Calculated properties

short-circuited TiN(111)/Hf0.5Zr0.5O2(001)/TiN(111) capacitor with a polar Pca2_1 film and Ti-terminated electrodes, NaCl-type TiN strained onto a cation-ordered film of 6 cation planes, sharp-interface monodomain model, polarization relative to the cubic CaF₂-type structure / r²SCAN+rVV10 (remark: not checked against measurements; the film is so thin that its interfaces distort its middle; the film became distorted at an interface) / out-of-plane zero-field polarization of the structure in the film's middle (counted from cubic fluorite) 45.2 μC/cm² / electric displacement field in the film's middle 43.9 μC/cm² / out-of-plane strain in the film's middle (relative to the bulk at the same in-plane lattice) 0.3 %
amorphous oxide with a metal composition of In:Ga:Zn = 3:1:1, O atom (bonded to 2 In and 2 Ga; 3.61 Å from the defect) at interstitial H (charge +1; as a hydroxyl; nearest metals In at 2.4 Å, In at 2.5 Å, In at 2.6 Å, Ga at 3.1 Å and In at 3.1 Å) / r²SCAN (remark: not checked against measurements; a learned potential made the glass; without the cell's charged background, about 0.2 eV higher per unit of positive charge; with the core hole its sign may differ) / initial-state O 1s binding-energy shift (relative to its element's mean in the defect-free film) 0.42 eV / initial-state O 1s binding-energy shift (relative to the same atom without the defect) 0.06 eV
amorphous Ga2O3, Ga atom (bonded to 5 O; 3.71 Å from the defect) at interstitial H (charge -1; as a hydroxyl; nearest metals Ga at 2.6 Å, Ga at 2.6 Å, Ga at 2.8 Å, Ga at 2.8 Å and Ga at 2.9 Å) / r²SCAN (remark: such values missed their lab check; a learned potential made the glass; metals trap two of the electrons, and in HSE06 such forms are almost never as stable as charge +1) / quadrupole coupling C_Q of ⁷¹Ga 13.1 MHz / field-gradient asymmetry η 0.40
wurtzite-structure GaN containing 12.5 at.% zinc and 4.17 at.% molybdenum relative to total cations, cell relaxed to zero stress, single Ga40Zn6Mo2N48 SQS, lowest-energy polarization inversion path found with no imposed uniformity, 48 f.u. / LDA (remark: not checked against measurements) / switching barrier 101.9 meV per formula unit
(122) twin in MnP-type NiSi / PBEsol (remark: not checked against measurements; the work of separation may be too high; may not be converged; the cut leaves faces that lie above the crystal's plain ones) / work of separation 3.20 J/m²
amorphous InGaZnO4 (cooled at 3 K/ps), Zn atom (bonded to 4 O at 1.94 to 2.06 Å), defect-free, quenched sample 3 / LAK on r²SCAN geometries (remark: such values missed their lab check; a learned potential made the glass) / quadrupole coupling C_Q of ⁶⁷Zn -15.3 MHz
dissociative electron capture by gaseous CHF2Cl to give CHF2 + Cl⁻ / PBE0-D3(BJ)//ωB97X-D3(BJ) (remark: not checked against measurements) / thermochemical threshold energy at 0 K 0.09 eV
hafnium zirconate (HfZrO4) (space group Pc), defect pair of a Si-for-Hf substitution and interstitial H (Si(Hf)–H(i)), polar orthorhombic phase, Hf and Zr in alternate (001) planes, charge +1, atom: O with 1 Hf at 2.01 Å and 2 Zr at 2.03 to 2.13 Å, 1.9 Å from the defect / r²SCAN / Bader charge of O (ground state) -1.28 e / change in the Bader charge of O (from the perfect crystal) 0.06 e
gaseous Ga(SiH3)2⁺, singlet, cation of: bis(silyl)gallium / ωB97X-D3(BJ) / Hirshfeld charge on the Ga atom 0.60 e / Hirshfeld charge on each silyl ligand 0.20 e
AlCl3⁻(g) → AlCl2(g) + Cl⁻(g) / ωB97M-V//ωB97X-D3(BJ) (remark: not checked against measurements) / dissociation energy at 0 K 2.66 eV
reaction AlH3(N(CH3)3)* → AlH2(N(CH3)3)* + H* on Al-terminated RuAl(100) precovered with 1.9 tmm per nm², 1.07 nm² cell, tmm: trimethylenemethane / RPBE//rev-vdW-DF2 / activation barrier from the adsorbed reactant 1.09 eV / energy of the transition state relative to the gas-phase reactant 0.04 eV / energy of the transition state less that on the clean surface, both relative to the gas 0.47 eV
Ga6 La1 (space group P4/nbm), r2SCAN-relaxed structure / r²SCAN / product ρλ of resistivity and mean free path (constant mean free path, along a) 23.3 ×10⁻¹⁶ Ω m² / product ρλ of resistivity and mean free path (constant mean free path, along c) 56.4 ×10⁻¹⁶ Ω m² / product ρλ of resistivity and mean free path (constant mean free path, from the conductivity's mean over directions) 29.0 ×10⁻¹⁶ Ω m²
isolated neutral Cd–Au atom pair, pair potential normalized to the Coulomb repulsion of the bare nuclei, lowest electronic state obtained / scalar-relativistic r²SCAN (remark: not checked against measurements) / screening function (0.9 Å apart) 0.00798 / screening function (1 Å apart) 0.00565 / screening function (1.1 Å apart) 0.00402 / screening function (1.2 Å apart) 0.00287 / screening function (1.3 Å apart) 0.00204 / screening function (1.4 Å apart) 0.00144
Mo(110), with half a layer of O in threefold hollows (2×1), O atom (bonded to C, and to 2 Mo of the surface; O-C 1.30 Å, O-surface Mo 2.17 to 2.21 Å) of intact adsorbed W(CO)6, coverage 0.89 per nm² / RPBE ΔSCF on r²SCAN+rVV10 geometries (remark: its lab check passed, but had no case like this; at best metastable, as a reacted form is lower) / core-level O 1s binding energy (from the Fermi level, calibrated to one measured line) 531.61 eV
Si3Ge (P-4m2) with a substitutional As concentration of 3.8×10²⁰/cm³ (3.12% of Ge lattice sites), ordered-alloy model without spin-orbit coupling, periodic arrangement of neutral dopant atoms, undoped bulk r2SCAN cell dimensions / HSE06 on r²SCAN geometries (remark: this method missed its lab check) / optical effective mass (undoped host with as many electrons in rigid bands) 0.422 m_e / unscreened plasma energy (undoped host with as many electrons in rigid bands) 1.11 eV
Ge_Sc in Al3Sc(111) (Al/Sc-terminated, site depth 0.2 Å) / RPBE on rescaled rev-vdW-DF2 geometries (remark: the same calculation in rev-vdW-DF2 missed its lab check on pure metals) / substitution energy (Ge taken from solid Ge, Sc returned to solid Sc) 1.89 eV / segregation energy (from the like site 4.9 Å deep, negative if this site is favored) -0.94 eV
host O atom near the interface of a-Al2O3 on a-InGaZn4O7, 0.7 Å into the amorphous Al2O3 from interface 1, total charge +1, reaction: O-H → H on another O, sought towards the channel's middle / HISS (remark: one path at one site in one model; not checked against measurements) / forward barrier 0.09 eV / reverse barrier 0.30 eV / reaction energy (final less initial state) -0.21 eV
gas-phase electron-impact dissociative ionization e + Ru(CO)3(PF3) → Ru(CO)3⁺ + PF3 + 2e / ωB97M-V//ωB97X-D3(BJ) (remark: not checked against measurements; far from the other functionals) / thermochemical threshold energy at 0 K 8.84 eV
gas-phase reaction Al(CH3CH(CH3)O)(CH3)2 + cyclo[NHSiH2NHSiH2] → Al(cyclo[NSiH2NHSiH2])(CH3)2 + CH3CH(CH3)OH, second reactant: a molecular model of a silazane ring of two Si; surface modeled: silicon nitride / ωB97X-D3(BJ) (remark: a structure keeps a stray imaginary mode) / activation entropy at 298 K and 1 bar (from separated reactants, singlet path) -197.5 J/(mol K) / zero-point contribution to the activation enthalpy (from separated reactants, singlet path) -3.2 kJ/mol
H interstitial in amorphous In-Zn-O (In:Zn = 1:3) / HSE06 (remark: a learned potential made the glass; not checked against measurements; the RPA puts such levels lower in energy) / standard deviation over samples of the transition level (+1/-1, between each charge's most stable site, counting only the hydride at -1) 0.10 eV
isolated neutral Ni–Ta atom pair, different orbitals for different spins, lowest state found / scalar-relativistic Hartree-Fock (remark: unlike r2SCAN's) / net number of unpaired spins (1.3 Å apart) 1 / net number of unpaired spins (1.6 Å apart) 1 / net number of unpaired spins (2 Å apart) 1
O interstitial in amorphous Ga-Zn-O (Ga:Zn = 1:5), site geometry at q = 0: peroxide, O(1)–Zn 1.93, 1.95 Å, O(2)–Zn 1.95 Å, O(2)–Ga 1.98 Å / r²SCAN (remark: a learned potential made the glass; not checked against measurements, and a related check on crystals missed; a single hole may be bound too weakly; one site in one model) / effective correlation energy U -0.10 eV
gaseous TeCl(OEt), name: chloro(ethoxo)tellurium / ωB97M-V without VV10//ωB97X-D3(BJ) (remark: not checked against measurements) / mean static electronic polarizability 12.6 Å³
hydroxylated monoclinic HfO2(-111), with 2.3 terminal OH and 2.3 bridging OH per nm², band of the bend of OH bonded to two Hf (mixed with the rock of CH3 bonded to Si; the lower in wavenumber of 2 such; one mode per cell) at the reacting site after the step O-H* + SiMe3Cl → O-SiMe3* + HCl, 1.3 nm² cell / r²SCAN+rVV10 (remark: such values missed their lab check in r2SCAN+rVV10; the product may have lower forms) / harmonic wavenumber 747 cm-1 / harmonic wavenumber with D in place of H 555 cm-1